compound  case  method  remark  Bader net charge on the adsorbed molecule or its fragments [e]  adsorption-induced work function change [eV]
HCHO on H-precovered Ru(0001) at one monolayer, H in fcc hollows  coverage 0.99 per nm², intact  r²SCAN+rVV10  at best metastable, as a reacted form is lower in r2SCAN+rVV10  0.00  -0.47